Simulation summary

Calculations on In3Al5N7P [P3m1] with DFT (PBEsol) yield a near-Fermi-level density of states (DOS, window half-width ≈ 0.4 eV) of 0.144 states/eV per atom.

Calculations on InGaSe2 [#123] with HISS yield a near-Fermi-level density of states (DOS, window half-width ≈ 0.4 eV) of 0.316 states/eV per atom.

With rev-vdW-DF2, we obtain for NbSe3 [#11] (remark: doubtful) a near-Fermi-level density of states (DOS, window half-width ≈ 0.4 eV) of 0.338 states/eV per atom.

With TPSS, we obtain for TiCo6Ge6 [#191] (uniaxial strain ε = -2.25% along [0001]) a near-Fermi-level density of states (DOS, window half-width ≈ 0.4 eV) of 0.682 states/eV per atom.